InScBr6 (#146) | an optimally tuned hybrid (PBE-based, with a spin-orbit correction) | calculated difference between the minimum direct gap and the fundamental gap with the optimally tuned hybrid functional 0.00 eV
Ga8Ni3Mo2 (#220) | DFT (r2SCAN) | cell volume per atom 15.6 A^3/atom
CdPd2Ca2 (#71) | DFT (r2SCAN) | ρ(300 K) 8.2 μΩ·cm
Hg2UO4 (P2/m) | r2SCAN+rVV10 | me* 3.99 m_0
ordered CuSe0.25S0.75 (#166) | r2SCAN+rVV10 | magnetization M 0.00 μB per atom
NbO2I (#11) | r2SCAN+rVV10 | total (electronic + ionic) dielectric constant 14.2
UCs2O4 (#139), temperature: 300 | Boltzmann equation in PET-OMat, on a structure that the potential relaxed and DFT didn't | ratio of coherences' conductivity κC to total lattice thermal conductivity at room temperature (Boltzmann equation, machine-learned force field) 5 % | proportion of heat-carrying phonon scattering due to 4-phonon interactions at room temperature (Peierls-Boltzmann equation, machine-learning force field) 12 % | phonon mean free path at which the normalized cumulative κL reaches 0.5 (BTE with an MLFF, T = 300 K) 11.2 nm
Cs2NaSbCl6 double perovskite (Fm-3m) | DD-RSH-CAM with spin-orbit coupling | calculated energy gap 5.20 eV